{"formula": "Mg4SnBi", "sg": "C2/m", "xc": "r2SCAN", "number of electrons in occupied 5s states per Sn atom": 1.7, "occupied Sn 5s band center relative to the Fermi level [eV]": -8.60, "number of electrons in occupied 5p states per Sn atom": 4.5, "occupied Sn 5p band center relative to the Fermi level [eV]": -3.21, "number of electrons in occupied 6s states per Bi atom": 1.9, "occupied Bi 6s band center relative to the Fermi level [eV]": -12.09}
{"formula": "Ca2Ni4GaGe3", "sg": "#115", "xc": "r2SCAN", "number of electrons in occupied 4s states per Ge atom": 1.5, "occupied Ge 4s band center relative to the Fermi level [eV]": -9.01, "number of electrons in occupied 4p states per Ge atom": 3.3, "occupied Ge 4p band center relative to the Fermi level [eV]": -3.26}